Calculated properties

formula; space group; case; method; atomic volume [Å3/atom]
AgRbBr3; I4/m; +3% uniaxial strain along [100]; PET-MAD-S 1.6 (machine-learned potential); 31.6